Calculated properties

elemental silicon, As(Si)–Vac(Si), charge 0, spin 1/2, about Cs symmetry, nucleus: Si with 3 Si at 2.36 to 2.49 Å, 3.66 Å from the atom with the most spin, mean of 2 alike by DD-PBE0 on HSE06 geometries → spin density integrated over the atom's Voronoi cell 0.027 electrons